{"compound": "gamma-TaON", "method": "r²SCAN", "crystallographic density D_x [g/cm3]": 8.68, "decomposition energy (negative if stable) [meV/atom]": 44, "E_coh [eV atom⁻¹]": 7.30}
{"compound": "BiNaSe2", "space_group": "C2/c, #15", "system": "(221) face", "method": "r²SCAN+rVV10", "surface energy σ [J m⁻²]": 0.40}
{"compound": "BeSiO3", "space_group": "Ibam", "system": "temperature: 300", "method": "Boltzmann equation in r²SCAN", "Tr(κ_L)/3 at room temperature from DFT (r2SCAN) and the Boltzmann transport equation [W/(m K)]": 31.41, "lattice thermal conductivity along the least conductive direction at room temperature (r2SCAN) [W/(m K)]": 25.9, "lattice thermal conductivity anisotropy ratio κ_max/κ_min at room temperature (BTE, r2SCAN)": 1.48, "average frequency-normalised phonon linewidth at room temperature (Boltzmann transport, r2SCAN) [%]": 0.81, "coherence fraction κ_C/(κ_P + κ_C) at room temperature from r2SCAN BTE calculations [%]": 1.56}
{"compound": "Bi4Ba3O12", "space_group": "Im-3m, #229", "method": "r²SCAN+rVV10", "net magnetization [μB/atom]": 0.00}